First-principles data

* (101) YAu₂Si₂ surface in I4/mmm, half a plane of Y termination above Au: r²SCAN E_vac − EF 3.4 eV
* BaLaPt2Zn2 in P-3m1, (10-11) surface, ending in Zn over Pt: r²SCAN E_vac − EF 3.5 eV
* (010) Ge₇Si₂₅ surface in P1, Ge₂Si₆ termination above GeSi₇: r²SCAN E_vac − EF 4.6 eV
* (0001) BaLaPd₄Sn₂ surface in P6̄m2, Pd termination above Sn: r²SCAN E_vac − EF 4.5 eV
* (100) Nb₄MoSb₄ surface in I4/m, Sb termination above Nb: r²SCAN E_vac − EF 4.9 eV
* (0001) YNb₆Sn₆ surface in P6/mmm, 2 Sn termination above Sn: r²SCAN E_vac − EF 4.8 eV
* Ba3Cu2As4 in C2/m, (100) surface, ending in half a plane of Ba over As: r²SCAN+rVV10 E_vac − EF 2.4 eV
* (022̄1) gamma2-Mn₅Al₈ surface in R3m, Mn termination above Al (out of 3 Al) and 2 Mn: r²SCAN E_vac − EF 4.1 eV
* (111) YNi₂ surface in Fd3̄m, half a plane of Ni termination above Y: r²SCAN E_vac − EF 3.2 eV
* (130) Sc₃CuS surface in Cmcm, ScCu termination above 2 Sc: r²SCAN E_vac − EF 3.5 eV
* SrLaO2(O2) in Cm, (100) surface, ending in O over Sr: r²SCAN E_vac − EF 3.5 eV
* (100) Y₆Pt₁₃Al₄ surface in Im3̄m, Y₄Pt₅ termination above 4 Pt: r²SCAN E_vac − EF 3.5 eV
* (101̄0) PdAuBi₂ surface in P3̄m1, Bi termination above PdAu: r²SCAN E_vac − EF 4.3 eV
* (101̄1) ZrAgAl surface in P6̄m2, Ag termination above Zr: r²SCAN E_vac − EF 4.0 eV
* (100) WMo₃ surface in Fm3̄m, 2 Mo termination above WMo: r²SCAN E_vac − EF 3.8 eV
* monoclinic CoGe in C2/m, (31-2) surface, ending in Ge over CoGe: r²SCAN E_vac − EF 4.8 eV
* La3Os2O10 in C2/m, (001) surface, ending in O over La: r²SCAN E_vac − EF 3.7 eV
* (401̄) SrCu₂Sn₂ surface in C2/m, Cu termination above SrSn₂: r²SCAN E_vac − EF 3.6 eV
* (001) Hg₂Cd surface in I4/mmm, Hg termination above Cd: r²SCAN E_vac − EF 4.5 eV
* Fe7C3 in P63mc, (0001) surface, ending in 4 Fe over 3 Fe: r²SCAN E_vac − EF 4.4 eV
* (100) CuGeSiP₃ surface in Cm, GeP termination above CuP: r²SCAN E_vac − EF 5.0 eV
* PtAg3 in Pm-3m, (110) surface, ending in 2 Ag over PtAg: r²SCAN E_vac − EF 4.3 eV
* (011̄) IrP₃O₉ surface in P1̄, O termination above P: r²SCAN E_vac − EF 7.8 eV
* (101̄0) Ti₅Ga₄ surface in P6₃/mcm, Ti termination above Ti and Ga: r²SCAN E_vac − EF 3.9 eV